Simulation summary

Crystal	Space group	Case	expt.	Functional	Result
Ag1 I1 O2 Sr2	R-3m	-	-	LDA	theoretical smallest direct gap 2.631 eV
rock salt baria	-	-	smallest direct gap = 3.98 eV (NaCl type, single crystal, 2 K, direct gap at X point)	HSE06	theoretical smallest direct gap 3.280 eV
Ag2 Al2 S1 Se3	C2	[100] axis strained by +3.6%, remaining dimensions unchanged	-	HSE12	theoretical smallest direct gap 2.679 eV
Hg1 Mg2 Se8 Zn5	P3m1	-	-	HSE06	theoretical smallest direct gap 1.507 eV
MgNaAgSnS4	I-4	+0.8% uniaxial strain along [001]	-	r2SCAN	theoretical smallest direct gap 1.921 eV
geikielite (magnesium titanium trioxide)	-	biaxial ε∥ = +2%, (11-20) plane	unstrained MgTiO3 (geikielite, R-3): band gap = 3.7 eV	LDA	theoretical smallest direct gap 3.534 eV
In1 Si1 Te3	P-31m	biaxial ε∥ = +0.8%, (0001) plane	-	HSE06+D3	theoretical smallest direct gap 1.318 eV; energy relative to the unstrained cell 1.211 meV/atom; mean in-plane stress, positive in tension 0.762 GPa
In5PSb4	Imm2	-	-	HSE06	theoretical smallest direct gap 0.244 eV